Computed values

monoclinic Si<sub>2</sub>GeO<sub>6</sub> (C2), +2.4% biaxial strain in the (001) plane by GLLB-SC (remark: doubtful) -> reciprocal of the direction-averaged inverse hole effective mass 3.917 m_0
GaB3N2P2 (Cm) by PBE+D3(BJ) -> density of states within about 0.4 eV of the Fermi energy 0.092 states/eV per atom
trigonal InGa<sub>5</sub>P<sub>3</sub>As<sub>3</sub> (P3m1), at 3 GPa by WC -> calculated bandgap energy 0.61 eV
rhombohedral GaAlAsSb (R3m), +2.4% biaxial strain in the (0001) plane, other dimensions held by PBE+D4 -> total energy per atom referenced to zero strain 12.71 meV/atom, average in-plane stress (tensile positive) 3.063 GPa
Li7NbO6 (R3), +3% biaxial strain in the (10-10) plane by PBEsol (remark: doubtful) -> reciprocal of the direction-averaged inverse hole effective mass 1.311 m_0
monoclinic LaLuTa<sub>2</sub>O<sub>8</sub> (C2), -3.6% biaxial strain in the (100) plane, other dimensions held by LDA -> conduction-band effective mass 1.48 m_0
monoclinic Ta<sub>2</sub>ZrCN<sub>2</sub> (Pm) by MACE-MPA-0 (machine-learned potential) -> lowest zone-center optical phonon frequency (negative if imaginary) 88.80 cm-1
monoclinic In<sub>3</sub>Ga<sub>3</sub>S<sub>2</sub>Se<sub>4</sub> (Cm), -2% uniaxial strain along [100] by LDA -> conduction-band effective mass 0.08 m_0
TiGeC2 (P63mc) by PET-MAD-S 1.6 (machine-learned potential) -> lowest zone-center optical phonon frequency (negative if imaginary) 93.22 cm-1
CdPTe3 (C2/m), -0.75% uniaxial strain along [100] by PET-OMAD-S+D3(BJ) (machine-learned potential) -> cell volume per atom 27.3 Å3/atom
Ti2CuZnSi4 (P-4m2), +2.4% biaxial strain in the (110) plane by PBEsol -> cell volume per atom 14.1 Å3/atom
tetragonal Ba<sub>6</sub>SiGeO<sub>10</sub> (I-42m), +0.5% biaxial strain in the (110) plane by PBEsol -> total energy per atom referenced to zero strain 0.295 meV/atom, average in-plane stress (tensile positive) 0.720 GPa